First-principles data

1. NbSn2 intermetallic [Fddd, #70], at the lattice parameters of WSn2: hybrid DFT (HSE06) density of states N(E) averaged over approximately EF ± 0.4 eV 0.390 states/eV per atom
2. SnGeTe3 [P-31m, #162], (0001) biaxial strain, ε = -2%: optB88-vdW volume 33 Å^3/atom